DFT results

When a Si dangling bond back-bonded to two O atoms and one Si atom near the SiO2/Si0.75Ge0.25(110) interface (Si0.75Ge0.25 strained to Si) (1.4 Å into the amorphous SiO2 from interface 1, total charge 0, reaction: Si-H + HCl → Si-Cl + H2) is calculated with r2SCAN+rVV10 (remark: one path at one site in one model; not checked against measurements), the energy of the initial state relative to the neutral passivated site alone and HCl in the gas is 0.03 eV, the energy of the transition state relative to the neutral passivated site alone and HCl in the gas is 1.30 eV and the reaction energy from separated reactants to separated products is -0.65 eV.